| Compound | System | Functional | Remark | Result |
|---|---|---|---|---|
| clean Cu(111) surface | F atom (bonded to 2 Cu of the surface) of intact adsorbed IF5, coverage 1.14 per nm² | r2SCAN ΔSCF on r2SCAN+rVV10 geometries | not checked against measurements; partly dissociated, with a bond stretched by over 18% | ΔEB(F 1s) vs. IF5(g) (F bound to I, 1.89 Å from its heavy neighbor) after adding the work function Φ of the adsorbate-free surface -5.00 eV; initial-state part of the F 1s shift (relative to F bonded to I in gaseous IF5, 1.89 Å from its heavy neighbour, after adding the adsorbate-free surface's work function) -1.70 eV; final-state (screening) part of the F 1s shift (relative to F bonded to I in gaseous IF5, 1.89 Å from its heavy neighbour, after adding the adsorbate-free surface's work function) -3.30 eV |
| amorphous SiO2 bearing 4.1 OH groups per square nanometer | F atom (bonded to Hf; one of 4 alike) of intact adsorbed HfF4, coverage 0.69 per nm² | r2SCAN ΔSCF on r2SCAN+rVV10 geometries | not checked against measurements; one small patch, and a learned potential made the glass; the surface is metastable, as it has a lower form | chemical shift ΔEb of the fluorine 1s binding energy relative to fluorine bonded to hafnium in HfF4 vapour -2.02 eV; F 1s binding-energy shift excluding final-state relaxation, relative to F bound to Hf in gaseous HfF4 -1.28 eV; screening term in ΔEB(F 1s) relative to Hf-bound F in HfF4(g) -0.74 eV |
| adsorbate-free cubic-phase TaN(100) with structural distortion | F atom (in F6Mo; bonded to Mo; one of 2 alike) of reacted MoF6 (split into F5Mo (on N and Ta) and F (on Ta)), coverage 0.65 per nm² | r2SCAN ΔSCF on r2SCAN+rVV10 geometries | not checked against measurements; the thin slab distorts; the surface is metastable, as it has a lower form; the slab is probably too thin, so it may be 0.4 eV off; other products may be lower | F 1s CLS vs. Mo-bonded F in gas-phase MoF6 (WF of the adsorbate-free surface added) -6.44 eV; F 1s binding-energy shift excluding final-state relaxation, relative to F bound to Mo in gaseous MoF6 and aligned to the vacuum level by adding the adsorbate-free work function -4.11 eV; screening term in ΔEB(F 1s) relative to Mo-bound F in MoF6(g), with the adsorbate-free work function φ added to the Fermi-referenced EB -2.33 eV |
| amorphous HfO2 bearing 6.7 OH groups per square nanometer | F atom (bonded to 2 Hf of the surface) of reacted F2 (split into 2 × F (on Hf)), coverage 0.84 per nm² | PBEsol ΔSCF on r2SCAN+rVV10 geometries | not checked against measurements; one small patch, and a learned potential made the glass; other products may be lower | ΔEB(F 1s) relative to F-bound F in F2 gas -7.47 eV |
| Al2O3(0001) (α phase, clean surface) | F atom (bonded to Al of the surface; 2.2 Å above the adsorbate-free surface's top heavy atom) of reacted WF6 (split into F4W (on Al and O) and 2 × F (on Al)), coverage 0.73 per nm² | HSE06 ΔSCF on r2SCAN+rVV10 geometries | not checked against measurements; other products may be lower | chemical shift ΔEb of the fluorine 1s binding energy relative to fluorine bonded to tungsten in WF6 vapour -4.60 eV |
| Ru(0001), with a quarter layer of O in hcp hollows (2×2) | F atom (in a molecule with no bond to the surface; bonded to Cl; F-Cl 1.67 Å) of intact adsorbed ClF3, coverage 0.99 per nm² | RPBE ΔSCF on r2SCAN+rVV10 geometries | not checked against measurements; partly dissociated, with a bond stretched by over 18%; at best metastable, as a reacted form is lower; a charge-transfer final state, so the main line may lie higher | ΔEB(F 1s) vs. ClF3(g) (F bound to Cl, 1.71 Å from its heavy neighbor) after adding the work function Φ of the adsorbate-free surface -3.61 eV |
| β-Si3N4(0001) with 6.0 NH2 and 6.0 NH per nm² | F atom (in F4H3MoN2; bonded to Mo; accepting 2 H bonds from N; one of 3 alike) of the adsorbed product of the step N-MoF5* + N2H4 → N-MoF4(NHNH2)* + HF (earlier: MoF6 binds at N-H and loses F as HF), coverage 0.67 per nm² | PBEsol ΔSCF on r2SCAN+rVV10 geometries | not checked against measurements; the product may have lower forms | chemical shift ΔEb of the fluorine 1s binding energy relative to fluorine bonded to molybdenum in MoF6 vapour -5.70 eV |
| 4H-SiC | substitutional phosphorus impurity at the carbon site paired with a substitutional fluorine impurity at the carbon site (P_C–F_C), 4H polytype, charge +2, on the C site with 4 Si at 1.89 Å, atom: F with 2 Si at 1.80 to 1.82 Å, part of the defect | PBEsol ΔSCF on r2SCAN geometries | such values missed their lab check, which had only other elements | F 1s binding energy minus that of fluorine substituting for carbon in charge state +1 0.39 eV |